First-principles data

r2SCAN+rVV10 predicts that the (111) facet of half-Heusler HfNiSn [#216] (non-spin-polarized) has a γ_surf of 2.2 J m⁻². r2SCAN meta-GGA gives the (0001) facet of anti-La2O3-type Mg₃Sb₂ a γ_surf of 0.4 J m⁻². r2SCAN+rVV10 predicts that the (11-1) surface of AgPS3 [C2/m] has a γ_surf of 0.3 J m⁻². r2SCAN meta-GGA predicts that the (101̄4) facet of ZnHfO₃ [#167] has a γ_surf of 1.4 J m⁻². r2SCAN+rVV10 predicts that the (01-1) surface of (HI)(I2) [P-1] has a γ_surf of 0.1 J m⁻². r2SCAN meta-GGA predicts that the (111) facet of A15 Ti₃Ir [#223] has a γ_surf of 2.1 J m⁻². r2SCAN+rVV10 gives the (210) facet of ordered CdGeSb₁.₅P₀.₅ [#5] a γ_surf of 0.6 J m⁻². r2SCAN meta-GGA predicts that the (131) facet of Sc₆SbSe₅ [#12] has a γ_surf of 0.5 J m⁻². r2SCAN meta-GGA predicts that the (101) facet of Th₄NiGe₈ [#25] (non-spin-polarized) has a γ_surf of 1.1 J m⁻². r2SCAN meta-GGA predicts that the (110) facet of C15 TaV₂ has a γ_surf of 2.9 J m⁻². r2SCAN meta-GGA gives the (111) facet of Cu₅S₄ [#121] a γ_surf of 0.5 J m⁻². r2SCAN meta-GGA gives the (211) facet of ThAu₂Cd [#225] a γ_surf of 1.1 J m⁻². r2SCAN meta-GGA gives the (010) facet of CuCrZrSe₄ [#74] a γ_surf of 0.7 J m⁻². r2SCAN+U predicts that the (123̄2) facet of Y₃MoO₆ [#148] has a γ_surf of 1.6 J m⁻². r2SCAN meta-GGA gives the (211) facet of sodalite-type Ca₄Al₆O₁₃ a γ_surf of 1.4 J m⁻². r2SCAN meta-GGA predicts that the (110) facet of Mn₂FeAl [#44] has a γ_surf of 2.2 J m⁻². r2SCAN meta-GGA gives the (210) facet of MoNiSi [#62] (non-spin-polarized) a γ_surf of 2.4 J m⁻². r2SCAN meta-GGA predicts that the (211) facet of ZnNi₂O₄ [#88] has a γ_surf of 1.4 J m⁻². r2SCAN+rVV10 gives the (041) surface of Tl4SeI2 [Pbam] a γ_surf of 0.3 J m⁻². r2SCAN+rVV10 predicts that the (111̄) facet of ordered AgI₁.₅Br₀.₅ [#11] (remark: perhaps lowered by a distortion) has a γ_surf of 0.2 J m⁻². DFT (PBEsol) gives the (101̄1) facet of Ti₄SiN₃ [#194] a γ_surf of 2.0 J m⁻². r2SCAN+rVV10 gives the (120) facet of ordered HgSe₀.₂₅S₀.₇₅ [#31] (remark: perhaps lowered by a distortion) a γ_surf of 0.3 J m⁻². r2SCAN+rVV10 predicts that the (001) facet of MgMnTe₂ [#115] has a γ_surf of 0.6 J m⁻². r2SCAN meta-GGA gives the (0001) surface of Y3CuGeSe7 [P63] (remark: may be polar) a γ_surf of 0.6 J m⁻². r2SCAN+rVV10 gives the (201̄) facet of Sb₄As₂Se₃ [#12] a γ_surf of 0.3 J m⁻². r2SCAN meta-GGA gives the (001) facet of NaTi₂O₄ [#62] a γ_surf of 0.8 J m⁻². r2SCAN meta-GGA gives the (211) facet of PdAl₂ [#225] a γ_surf of 1.2 J m⁻². r2SCAN+rVV10 gives the (130) facet of Sr₂CdAs₂ [#36] a γ_surf of 0.8 J m⁻². r2SCAN meta-GGA predicts that the (001) facet of Mn₅Co₃ [#123] has a γ_surf of 1.9 J m⁻². r2SCAN+rVV10 predicts that the (110) facet of ordered CdSnSb₁.₅P₀.₅ [#5] has a γ_surf of 0.6 J m⁻². r2SCAN+rVV10 gives the (011) facet of SbPS₄ [#2] a γ_surf of 0.1 J m⁻². r2SCAN+rVV10 predicts that the (110) surface of MgRuSn4 [I4/mcm] has a γ_surf of 0.9 J m⁻².